4H-SiC, O_i–Si_C, 4H polytype, charge -2, Cs symmetry by RPBE at r2SCAN's lattice → average distance between the defect O atom and 2 neighboring Si atoms 1.769 angstrom
diamond cubic Si [Fd-3m], Se on Si's site next to interstitial O, charge +2, Cs symmetry by HSE06 at r2SCAN's lattice → ⟨d(O–Si)⟩ (defect O, 2 neighbors, 64-site cell, 1 k-point) 1.610 angstrom
β-Si3N4 [P63/m], O on N's site next to P on Si's site, charge 0, Cs symmetry by HSE06 at r2SCAN's lattice → average distance between the defect O atom and 2 neighboring Si atoms 1.637 angstrom